Computed values

With TASK, we obtain for an N vacancy with added F near the interface of Si3N4 on the polar faces of GaN (5.1 Å into the amorphous Si3N4 from interface 1, the Ga face, (0001), of GaN against Si3N4) (remark: one site in one model; includes a wider rearrangement of the stack; the same calculation in HSE06 missed its lab check) a transition level above valence band of GaN (+2/0) of 2.83 eV.